Re1 S8 Sn2 W1 in Pmm2, #25 was studied in DFT-LDA (remark: doubtful: the cells may differ in a second way, such as a distortion that only some of them made, so their differences needn't come from the stated change), where its density of states within about 0.4 eV of the Fermi level equals 0.347 states/eV per atom.
Within DFT (PBE), Ga3 N8 P1 Sc4 in Pm, #6 is found to have a density of states within about 0.4 eV of the Fermi level of 0.169 states/eV per atom.
In3Sb3P4As2 in Cm was studied in r2SCAN meta-GGA, where its density of states within about 0.4 eV of the Fermi level equals 0.195 states/eV per atom.
Within rSCAN, Hf1 Si8 Ta1 Ti2 in Pm, #6 is found to have a density of states within about 0.4 eV of the Fermi level of 0.348 states/eV per atom.
Within vdW-DF-cx, WReS4 in P-3m1 (remark: doubtful) is found to have a density of states within about 0.4 eV of the Fermi level of 0.446 states/eV per atom.
Within revTPSS, CSi5 in P-6m2 is found to have a density of states within about 0.4 eV of the Fermi level of 0.131 states/eV per atom.
Within DFT (PBEsol), N3 Nb1 Ti2 in C2/m, #12 (-2% biaxial strain in the (001) plane) is found to have a density of states within about 0.4 eV of the Fermi level of 0.425 states/eV per atom, an energy relative to the unstrained cell of 12.98 meV/atom and a mean in-plane stress, positive in tension of -10.85 GPa.
Mo2 Nb1 Se8 W1 in Pmm2, #25 (-0.8% biaxial strain in the (010) plane) was studied in PBE+D3(BJ) (remark: doubtful), where its density of states within about 0.4 eV of the Fermi level equals 0.268 states/eV per atom.